Calculated properties

Crystal	Space group	Case	Functional	Remark	Result
bond-breaking step SiH(CH3)3* → Si(CH3)3* + H* on silicon-precovered ruthenium (0001), 11.8 Si nm⁻²	-	A = 1.02 nm²	rev-vdW-DF2	the surface itself rearranges; counts from the reactant's rearranged layer	Si–H distance in the transition state, breaking bond 1.68 angstrom; transition-state imaginary-mode wavenumber with immobile slab atoms, sign dropped 138 cm-1; net atomic Bader charges summed over the adsorbate in the transition state -0.11 e; ZPE difference between transition state and initial state -0.05 eV
polar o-ZrO2 co-doped on the cation sublattice with In (12.5%) and Nb (12.5%)	-	stress-free, single Zr24In4Nb4O64 special quasirandom structure, lowest-barrier path found without constraints for polarization reversal in 32 formula units	r²SCAN+rVV10	not checked against measurements	ferroelectric switching barrier 26.6 meV per formula unit
Si0.5Ge0.5(100) with Si–OH and Ge–H on every dimer, alternating sides along the dimer row	-	surface Si atom (bonded to O and 2 Ge, and to O of the adsorbate; 1.1 Å below the adsorbate-free surface's top heavy atom) beside reacted MoO2Cl2 (split into Cl2MoO (on Ge and H) and O (on Ge and Si)), areal coverage of 0.82 per square nanometer	PBEsol ΔSCF on r²SCAN+rVV10 geometries	its lab check passed, but had no case like this; one random arrangement of the alloy; other products may be lower	Si 2p3/2 core-electron binding energy (CEBE) from the adsorbate-free substrate's vacuum level on a scale anchored to one measured line 105.17 eV; Si 2p3/2 chemical shift referenced to the substrate's own Si 2p3/2 line 1.40 eV
Mn at the Cu(111)/α-Al2O3(0001) coincidence interface with Al-terminated α-Al2O3	-	energetically preferred site, 0.72 nm² of interface per solute atom, 13:4 surface cells matched at 13.9°, mismatch strain of -4.2% and -4.2% taken up by Al2O3	DFT (r2SCAN)	an idealized interface, with no sites tried inside the Al2O3	nearest O neighbour distance from the Mn solute 2.00 angstrom; nearest Cu neighbour distance from the Mn solute 2.34 angstrom; nearest Al neighbour distance from the Mn solute 2.73 angstrom; Bader partial charge of the Mn impurity atom 1.10 e; Hirshfeld magnetic moment on the Mn solute atom 4.08 μB; manganese solute atomic volume from Voronoi analysis 12.1 Å^3
reaction MoCl2(CO)(g) → MoCl(CO)(g) + Cl(g)	-	-	B2GP-PLYP-D3(BJ)//ωB97X-D3(BJ)	not checked against measurements; a ground state's spin is unsure	bond dissociation energy (BDE) at 0 K 3.55 eV
Ga vacancy near the interface of Al2O3 on GaN(0001)	-	GaN (0001) Ga-face against Al2O3, interface 1, 3.4 Å into GaN, site bonded to 4 N	hybrid DFT (HSE06)	one site in one model; a metastable level; this method missed its lab check	thermodynamic transition level ε(-1/-2) relative to the valence band maximum of amorphous Al2O3 2.21 eV; trap depth below the conduction band of amorphous Al2O3, -1/-2 transition 3.23 eV
reaction Co(Me-amd)* + O* → Co(CH3NC(CH3)NCH2)* + OH* on Co(0001)	-	Me-amd: N,N'-dimethylacetamidinate	harmonic transition-state theory on rev-vdW-DF2	this method missed its lab check on barriers	log₁₀(k1/s⁻¹), forward step, per site with θ = 1 for each adsorbed reactant, T = 200 °C 0.5; log₁₀(k1/s⁻¹), forward step, per site with θ = 1 for each adsorbed reactant, T = 300 °C 2.6; log₁₀(k1/s⁻¹), forward step, per site with θ = 1 for each adsorbed reactant, T = 400 °C 4.1; base-10 logarithm of the per-site reverse rate constant in s⁻¹ at 300 °C and unit coverages 0.7
the second intermediate in the aqueous cleavage of the Si-N bond of Si(NHSiH3)2(OH)-NHSiH3 (a cluster model of silicon nitride) by HF2⁻	-	3 further explicit waters, etchant at 1 mol/L, associative path; at this point: adduct	B3LYP-D4/C-PCM	-	d(Si–N) for the bond to the leaving group 1.998 angstrom; d(Si–F) of the new bond 1.736 angstrom; ∠(new ligand–central atom–leaving group) 176 degrees
SiMe3(OMe) adsorbed on bare TiN(100)	-	coverage 0.86 × 10¹⁴ cm⁻², molecular state	r²SCAN+rVV10	-	surface deformation energy 0.07 eV; ΔE_def of the adsorbate 0.14 eV; interaction energy between the deformed adsorbate and the deformed surface -1.24 eV; nonlocal dispersion component of E_ads -0.53 eV
CH2CCH adsorbed on NiSi(111) exposing both Ni and Si atoms	-	-	rev-vdW-DF2	this method missed its lab check	E_f (vs. CH4(g), H2(g)) 2.73 eV
a-Al2O3 (7.2 OH/nm²)	-	surface Al atom (bonded to 5 O, and to Cl of the adsorbate; 2.0 Å below the adsorbate-free surface's top heavy atom) beside intact adsorbed ZrCl4, areal coverage of 0.90 per square nanometer	HSE06 ΔSCF on r²SCAN+rVV10 geometries	its lab check passed, but had no case like this; one small patch, and a learned potential made the glass; the surface is metastable, as it has a lower form; a bond of the surface opens	Al 2p3/2 chemical shift referenced to the substrate's own Al 2p3/2 line 0.59 eV
amorphous InGaZnO4	-	O atom (bonded to 2 In and 2 Zn; to 2 In and 1 Zn without the defect; 3.00 Å from the defect) at interstitial H (charge -1; as H on metal; nearest metals In at 1.9 Å, Zn at 2.1 Å, Ga at 2.1 Å, Zn at 2.3 Å and In at 3.1 Å)	HSE06 on r²SCAN geometries	such values missed their lab check; a learned potential made the glass; usually not the lowest form at this charge	¹⁷O quadrupole coupling constant (C_Q) 2.79 MHz
rutile TiO2 with 2 Al for Ti and 1 O vacancy in 8 formula units	-	lowest arrangement found, (110) film clamped to the lattice of RuO2, space group Cm	DFT-PBEsol	not checked against measurements	total-energy difference (strained minus stress-free cell) 62.0 meV per formula unit; average in-plane stress (tensile positive) 5.5 GPa; imposed in-plane lattice strain via the basal cell edge (+ = tensile) -1.80 %; film in-plane strain set through cell parameter c (positive in tension) 4.96 %
polar orthorhombic HfO2 (space group 29) with cation-site La at 6.25% and compensating O vacancies on 1.56% of the O sublattice	-	(111) film, biaxial strain ε = +1%, one quasi-random cation arrangement in a Hf30La2O63 cell	DFT (LDA)	not checked against measurements	cell parameter a 5.229 angstrom; cell length b 5.024 angstrom; c-axis lattice constant 5.062 angstrom
LiPdAl2	Fm-3m	DFT-r2SCAN optimised crystal structure	r²SCAN + Boltzmann transport with a constant mean free path	this method missed its lab check	295 K ordinary Hall coeff. (low field, − for electrons, + for holes) 2.31 ×10⁻¹⁰ m³/C
short-circuited TaN(111)/Al0.67Sc0.33N(0001)/TaN(111) capacitor with a wurtzite film and N-terminated electrodes	-	8 cation layers thick, ordered alloy with zigzag minority-cation chains, rock-salt TaN strained to match the film, abrupt single-domain model, interface with the polarization pointing toward it	r²SCAN+rVV10	not checked against measurements; the electrode is strained by up to 5.4%; an electrode reconstructed	N_contacts/A for Al(film)–Ta(electrode) 10.9 per nm²; length of the shortest contact between aluminum in the film and tantalum in the electrode 3.32 angstrom; average Al(film)–Ta(electrode) contact distance 3.39 angstrom; N_contacts/A for Sc(film)–Ta(electrode) 10.9 per nm²; length of the shortest contact between scandium in the film and tantalum in the electrode 3.52 angstrom; average Sc(film)–Ta(electrode) contact distance 3.62 angstrom
Ir(111), with a quarter layer of O in fcc hollows (2×2)	-	surface O atom (bonded to Ir, and to Hf of the adsorbate; 0.8 Å above the adsorbate-free surface's top heavy atom) beside intact adsorbed HfI4, coverage 0.98 per nm²	RPBE ΔSCF on r²SCAN+rVV10 geometries	its lab check passed, but had no case like this; partly dissociated, with a bond stretched by over 18%; at best metastable, as a reacted form is lower; a bond of the surface opens	Fermi-referenced O 1s XPS binding energy calibrated to a single measured peak 529.24 eV
4-atom Al cluster on the Mo(110) surface	-	lowest-lying isomer found, unreacted with the support	DFT-PBEsol	the same calculation in r2SCAN+rVV10 missed its lab check	energy per atom to break the cluster up completely into isolated adatoms on the surface 0.31 eV; detachment energy of one atom to an isolated adatom 0.52 eV; E/atom above the bulk metal -0.72 eV; mean adsorption energy per atom relative to free atoms (positive = exothermic) 4.53 eV; energy required to break up into separate 2- and 2-atom clusters on the surface 0.53 eV
Cu	Fm-3m	zinc substitutional	RPBE	the same calculation in PBEsol missed its lab check	trace of the relaxation volume tensor 2.1 Å^3; biaxial strain coefficient of the formation energy, (111) plane, tensile strain positive -22 meV/%; strain coefficient of the formation energy for uniaxial stress along [100], tension positive -3 meV/%
a-SiO2 (4.1 OH/nm²)	-	reaction [C5H9O2]* + HfCl4 → Cl* + [C5H9O2]HfCl3 at a full inhibitor layer of pivalic acid (bound by tBuCOOH + OH* → C5H9O2* + H2O; 2.8 per nm²), less one molecule per cell,, surface cell area 1.45 nm², p = 10 Pa	transition-state theory on HSE06-D3(BJ)//r²SCAN+rVV10	not checked against measurements; one patch of a glass that a learned potential made; the slab has a lower form; with estimated vibrations	log10 of the first-order rate constant for reaction of the adsorbed species, in s⁻¹, at 250 °C -3.5
isolated neutral Al–Ga atom pair	-	lowest-energy state found, with respect to the isolated atoms	scalar-relativistic CCSD(T)	not checked against measurements	pair potential V(r) at r = 1.1 Å 41.87 eV; pair potential V(r) at r = 1.2 Å 28.43 eV; pair potential V(r) at r = 1.3 Å 19.50 eV; pair potential V(r) at r = 1.4 Å 13.30 eV; pair potential V(r) at r = 1.5 Å 8.885 eV; pair potential V(r) at r = 1.6 Å 5.637 eV
cation–anion co-doped tetragonal Hf0.5Zr0.5O2 (P42/nmc) with Ta on 6.25% of cation sites and N on 3.12% of anion sites	-	unstressed, disorder represented by a single Hf15Zr15Ta2O62N2 quasirandom cell	hybrid DFT (HSE06)	the same calculation in r2SCAN+rVV10 missed its lab check; the tetragonal cell is distorted, and is tetragonal only on average; the cell is held, and may deform if free; functionals disagree widely	average clamped static dielectric constant 35.4; lowest eigenvalue of the clamped static dielectric tensor 19.5; middle eigenvalue of the static dielectric tensor at fixed strain 38.5; highest principal component of the static clamped-strain permittivity 48.2
gaseous PH3	-	name: phosphine	ωB97M-V//ωB97X-D3(BJ)	-	vertical ionisation energy (VIE) 10.55 eV
cluster of 4 Ir atoms on a WS2 monolayer	-	no reaction with the surface	HSE06+D3(BJ)//r²SCAN+rVV10	the same calculation in r2SCAN+rVV10 missed its lab check	energy of the heaped or upright form less the flat-lying form -0.67 eV
amorphous In-Zn oxide (In:Zn = 1:5)	-	Zn atom (bonded to 4 O at 1.88 to 2.08 Å) (the lower in coupling of 2 such), defect-free, quenched sample 1	HSE06 on r²SCAN geometries	such values missed their lab check; a learned potential made the glass	⁶⁷Zn NMR quadrupolar coupling parameter C_Q -31.6 MHz
amorphous Ga-Zn mixed oxide with a molar Ga-to-Zn ratio of 1:5	-	O atom (bonded to 4 Zn at 1.84 to 2.08 Å), melt-quench model no. 2, without defects	r²SCAN with semicore states	such values missed their lab check; a learned potential made the glass	¹⁷O quadrupole coupling constant (C_Q) 1.50 MHz
Ge-substituted polar orthorhombic ZrO2 (6.25% of cation sites) with plane-by-plane dopant filling of adjacent cation planes normal to the Pca2_1 c axis	-	zero stress, Zr30Ge2O64 supercell, lowest-energy unconstrained polarization switching path found for 32 formula units	HSE06 on r²SCAN+rVV10 geometries	not checked against measurements	ferroelectric switching barrier 1.5 meV per formula unit
excess Mo atom in non-crystalline HfSiO4	-	energetically preferred site of each cell, arithmetic mean over cells	PBEsol on r²SCAN geometries	not checked against measurements; a learned potential made the glass	transition level (4+/3+) above Ev 1.01 eV; triple donor level (3+/2+) above Ev 2.18 eV; double donor level (2+/1+) above Ev 2.62 eV
Ti_In-H complex near the amorphous Al2O3/bixbyite In2O3(001) interface	-	3.7 Å inside the bixbyite In2O3 layer, measured from interface 1	DFT (r2SCAN)	one site in one model; not checked against measurements	energy change on passivation, with atoms drawn from or returned to molecular H2 and the Fermi energy at the bandgap center of bixbyite-phase In2O3 (negative if energy is released) -0.72 eV
vacancy-compensated Zn-doped wurtzite Al0.75Sc0.25N (Zn on 12.5% of cation sites, vacancies on 4.17% of N sites)	-	unstressed single-domain crystal, disorder represented by a single Al30Sc12Zn6N46 quasirandom cell	r²SCAN+rVV10	this method missed its lab check	piezoelectric modulus d33 19.3 pm/V; piezoelectric modulus d31 -6.8 pm/V; piezoelectric modulus d15 -2.7 pm/V; clamped-film piezoelectric coefficient d33,f along c 11.65 pm/V
gas-phase reaction BFCl2 → BCl2 + F	-	-	a collision-limit estimate on ωB97M-V//PBE0-D3(BJ)	not checked against measurements	log10 of an upper bound on the high-pressure rate constant in s⁻¹ at 200 °C -59.4; log10 of an upper bound on the high-pressure rate constant in s⁻¹ at 300 °C -46.0; log10 of an upper bound on the high-pressure rate constant in s⁻¹ at 400 °C -36.6
50 cation% Zr-substituted m-phase HfO2 (P21/c) with sequential dopant filling of contiguous cation layers stacked along the a direction of the polar phase	-	Hf16Zr16O64 cell at its equilibrium lattice parameters	hybrid DFT (HSE06)	-	average clamped static dielectric constant 18.1; lowest eigenvalue of the clamped static dielectric tensor 15.2; middle eigenvalue of the static dielectric tensor at fixed strain 18.6; highest principal component of the static clamped-strain permittivity 20.4